First-principles data

Compound & Space group & Method & Result \\
\hline
Hg6S3SeTe2 & P3m1, #156 & HSEsol & computed bandgap 0.0 eV \\
ScBSb2 & P3m1 & DFT-PBEsol & V/N 22 Å³/atom \\